Formula & Space group & Case & Theory & Remark & N(E) within ~0.2 eV of E$_F$ [states/eV per atom] \\
\hline
Cr$_3$B$_4$ (chromium boride) & Immm & (100)-oriented surface, 7.3 Å thick & LDA & doubtful & 0.771 \\
Hf$_2$S (hafnium sulfide) & P6$_3$/mmc & (10$\bar{1}$0)-oriented surface, 11.7 Å thick & PBE & - & 0.743 \\
YNiSi$_3$ (yttrium nickel silicide) & Cmmm & (100)-oriented surface, 3.9 Å thick & r2SCAN & - & 0.555 \\
intermetallic CdAl & R$\bar{3}$m & - & PBEsol+D3(BJ) & - & 0.353 \\